[PBEsol] cubic Y2O3 in Ia-3, Mn migration by the interstitial mechanism, path: the lowest for long-range travel, charge +2 (remark: a rival form or path lies close; the supercell may bias an open shell's anisotropy; not checked against measurements): rate of change of the diffusion barrier with equibiaxial tensile strain in the (001) plane, lowest value over orientations = -23 meV/%, dE_m/dε for in-plane biaxial strain, (001) plane (ε > 0 in tension, max. over orientations) = 43 meV/%, minimum strain derivative of the migration barrier over orientations, uniaxial stress along [110] (tensile strain positive) = -53 meV/%, (∂Em/∂ε)_max over orientations, uniaxial stress along [110], tension positive = 68 meV/%